Q: What does DFT-r2SCAN give for a Si dangling bond (backed by three Si, a centre of the Pb family) with added H near the interface of SiO2 on Si(110) (0.9 Å into the Si from interface 2) (remark: one site in one model; this method missed its lab check)?
A: The Si-H bond length (charge state 0) is 1.485 Å, the harmonic Si-H stretch wavenumber (charge state 0) is 2217 cm-1, the anharmonic Si-H stretch wavenumber (charge state 0) is 2152 cm-1, the harmonic Si-D stretch wavenumber (charge state 0) is 1595 cm-1 and the anharmonic Si-D stretch wavenumber (charge state 0) is 1561 cm-1.